Calculated properties

Calculations on the (0001) surface of hexagonal TiCo6Ge6 (P6/mmm) with DFT-r2SCAN yield a surface energy of 1.63 J/m^2.

With DFT-r2SCAN, we obtain for the (3 1 1) surface of monoclinic Fe3Sn4 (C2/m) a surface energy of 0.99 J/m^2.

Calculations on the (0 1 0) surface of orthorhombic Hf3Ir2CuInSb2 (Imm2) with DFT-r2SCAN yield a surface energy of 1.67 J/m^2.

With r2SCAN+rVV10, we obtain for the (10-14) surface of rhombohedral Li2BaMg2GeTe2 (R-3m) a surface energy of 0.46 J/m^2.

With DFT-r2SCAN, we obtain for the (100) surface of Mg16Cd7Sb2Te23 (P1) a surface energy of 0.31 J/m^2.

With DFT-r2SCAN, we obtain for the (10-14) surface of rhombohedral Ta8Ir8Cu3Ga3Sn5 (R3m) (remark: may be polar) a surface energy of 2.12 J/m^2.

With DFT-r2SCAN, we obtain for the (0 1 0) surface of monoclinic BiAs3O9 (Cc) a surface energy of 0.73 J/m^2.

With DFT-r2SCAN, we obtain for the (021) surface of Ti5Ge4 (Pnma) a surface energy of 1.85 J/m^2.

Calculations on the (3 1 -1) surface of monoclinic FeCo2Ge4 (C2/m) with DFT-r2SCAN yield a surface energy of 1.23 J/m^2.

With DFT-r2SCAN, we obtain for the (0 0 1) surface of tetragonal Sr29La2O32 (I4/mmm) a surface energy of 1.41 J/m^2.

Calculations on the (0 1 2) surface of orthorhombic Rb2AgVTe4 (Fddd) with r2SCAN+rVV10 yield a surface energy of 0.23 J/m^2.

Calculations on the (1 -2 0) surface of triclinic Li6Nb2O7 (P-1) with DFT-r2SCAN yield a surface energy of 0.87 J/m^2.

Calculations on the (101) surface of Li16Zn8Al16Se39 (P1) with r2SCAN+rVV10 yield a surface energy of 0.70 J/m^2.

Calculations on the (01-12) surface of rhombohedral HgSnF6 (R-3) with r2SCAN+rVV10 yield a surface energy of 0.40 J/m^2.

Calculations on the (110) surface of HfMoSi (Pnma) with DFT-r2SCAN yield a surface energy of 2.63 J/m^2.

With r2SCAN+rVV10, we obtain for the (10-13) surface of wurtzite GaAs a surface energy of 0.93 J/m^2. In experiments on GaAs (zinc-blende, F-43m), the surface energy is 0.86 J/m² ((110) face).

Calculations on the (20-1) surface of K2SbOF5 (Cm) with r2SCAN+rVV10 yield a surface energy of 0.28 J/m^2.

With DFT-r2SCAN, we obtain for the (20-21) surface of Nb2GaC MAX phase (P63/mmc) a surface energy of 2.16 J/m^2.

Calculations on the (1 0 0) surface of orthorhombic GeSiH2Cl2 (Pmmn) with DFT-r2SCAN yield a surface energy of 0.00 J/m^2.

With DFT-r2SCAN, we obtain for the (31-5) surface of Sr10As2Se7 (C2/m) a surface energy of 0.48 J/m^2.

Calculations on the (001) surface of LiFeO2 (Cmc21) with DFT-r2SCAN (remark: may be polar) yield a surface energy of 0.91 J/m^2.

With DFT-r2SCAN, we obtain for the (0 0 1) surface of orthorhombic CsRh3O6 (Cmcm) a surface energy of 0.30 J/m^2.

Calculations on the (1 0 0) surface of orthorhombic SrLaGaO4 (Cmcm) with DFT-r2SCAN yield a surface energy of 1.15 J/m^2.

With r2SCAN+rVV10, we obtain for the (111) surface of RbKNaBiTe3 (P213) a surface energy of 0.34 J/m^2.

With r2SCAN+rVV10, we obtain for the (0 0 1) surface of tetragonal Mg2PdO4 (P4122) a surface energy of 1.81 J/m^2.

Calculations on the (100) surface of MnFe3Co4 (Im-3m) with DFT-r2SCAN yield a surface energy of 2.91 J/m^2.

Calculations on the (1 1 0) surface of monoclinic Cd20PdSe21 (C2/m) with DFT-r2SCAN yield a surface energy of 0.39 J/m^2.

Calculations on the (2 0 1) surface of alpha-GeSe (Pnma) with r2SCAN+D4 yield a surface energy of 0.31 J/m^2.

With DFT-r2SCAN, we obtain for the (001) surface of K2PdAs2S5 (Cmcm) a surface energy of 0.23 J/m^2.

Calculations on the (2 1 -1) surface of monoclinic NdCu2O4 (C2/c) with DFT-r2SCAN (remark: may be polar) yield a surface energy of 1.21 J/m^2.

Calculations on the (10-11) surface of trigonal BaAc2GeSe2 (P-3m1) with r2SCAN+rVV10 yield a surface energy of 0.82 J/m^2.

With DFT-r2SCAN, we obtain for the (001) surface of SrMgCdP2 (P21/m) a surface energy of 0.66 J/m^2.